r2SCAN on HSE06 geometries run on α-Al2O3 (R-3c, no. 167), Ge replacing Al complexed with Hf replacing Al, charge -1, spin 1/2, about C3 symmetry, nucleus: O with 4 Al at 1.86 to 1.98 Å, 3.02 Å from the atom with the most spin, mean of 3 alike (remark: in a test radical the isotropic part was over 25% off the all-electron value) finished: ¹⁷O Fermi contact term = -22.2 MHz, anisotropic part b of the ¹⁷O hyperfine interaction (A∥ = a_iso + 2b) = -2.84 MHz
HSE06 run on monoclinic ZrO2 (P21/c), Co on Zr's site, charge +1, spin 2, about C1 symmetry, nucleus: O with 1 Co at 1.94 Å and 3 Zr at 2.23 to 2.35 Å, 1.94 Å from the atom with the most spin (remark: a lower, rearranged state exists; the ground state is unsure) finished: ¹⁷O Fermi contact term = -3.77 MHz, anisotropic part b of the ¹⁷O hyperfine interaction (A∥ = a_iso + 2b) = 1.82 MHz, ¹⁷O CQ = -4.78 MHz, asymmetry of the EFG tensor = 0.18, Voronoi spin population of the atom = 0.017 electrons, local s-channel spin population (PAW-sphere projection) = 0.002 electrons
DD-PBE0 on HSE06 geometries run on baddeleyite-type HfO2, Tc replacing Hf, charge +1, spin 1, about C1 symmetry, nucleus: O with 1 Tc at 1.97 Å and 2 Hf at 2.11 to 2.15 Å, 1.97 Å from the atom with the most spin finished: ¹⁷O Fermi contact term = -1.99 MHz, anisotropic part b of the ¹⁷O hyperfine interaction (A∥ = a_iso + 2b) = -6.64 MHz, ¹⁷O CQ = -4.95 MHz, Voronoi spin population of the atom = 0.113 electrons
PBEsol on HSE06 geometries run on zircon-type HfSiO4, B replacing Si complexed with F replacing O, charge +1, spin 1/2, about Cs symmetry, nucleus: O with 1 B at 1.35 Å and 2 Hf at 2.19 to 2.31 Å, 2.41 Å from the atom with the most spin, mean of 2 alike finished: ¹⁷O Fermi contact term = -3.14 MHz, anisotropic part b of the ¹⁷O hyperfine interaction (A∥ = a_iso + 2b) = -15.4 MHz, ¹⁷O CQ = -2.38 MHz, Voronoi spin population of the atom = 0.096 electrons
r2SCAN on HSE06 geometries run on ordered Hf0.5Zr0.5O2 (Pc, no. 7), La replacing Hf complexed with La replacing Zr, polar orthorhombic phase, Hf and Zr in alternate (001) planes, charge -1, spin 1/2, about C1 symmetry, nucleus: O with 2 Hf at 2.14 to 2.21 Å, 1 O at 2.26 Å and 1 Zr at 2.26 Å, with the most spin (remark: this charge is never the stable one; the defect's images may have set the spin's place; in a test radical the isotropic part was over 25% off the all-electron value) finished: ¹⁷O Fermi contact term = -83.6 MHz, anisotropic part b of the ¹⁷O hyperfine interaction (A∥ = a_iso + 2b) = -82.0 MHz
DD-PBE0 on HSE06 geometries run on alpha-quartz SiO2 (P3221, no. 154), Cd replacing Si, charge +1, spin 3/2, about C1 symmetry, nucleus: O with 1 Si at 1.67 Å, with the most spin (remark: a lower, rearranged state exists) finished: ¹⁷O Fermi contact term = -25.6 MHz, anisotropic part b of the ¹⁷O hyperfine interaction (A∥ = a_iso + 2b) = -44.8 MHz, ¹⁷O CQ = -15.3 MHz, Voronoi spin population of the atom = 0.960 electrons
PBEsol on HSE06 geometries run on rutile TiO2 (P42/mnm, no. 136), Ni replacing Ti, charge -2, spin 1, about D2h symmetry, nucleus: O with 2 Ti at 1.87 Å and 1 Ni at 2.04 Å, 2.04 Å from the atom with the most spin, mean of 2 alike finished: ¹⁷O Fermi contact term = -23.3 MHz, anisotropic part b of the ¹⁷O hyperfine interaction (A∥ = a_iso + 2b) = -3.19 MHz, ¹⁷O CQ = -2.46 MHz, Voronoi spin population of the atom = 0.039 electrons
DD-PBE0 on HSE06 geometries run on rutile GeO2 (P42/mnm, no. 136), Ga replacing Ge complexed with Ga replacing Ge, charge 0, spin 1, about Cs symmetry, nucleus: O with 2 Ge at 1.86 to 1.87 Å and 1 Ga at 1.94 Å, 2.71 Å from the atom with the most spin, mean of 2 alike finished: ¹⁷O Fermi contact term = -1.90 MHz, anisotropic part b of the ¹⁷O hyperfine interaction (A∥ = a_iso + 2b) = -2.34 MHz, ¹⁷O CQ = 7.26 MHz, Voronoi spin population of the atom = 0.031 electrons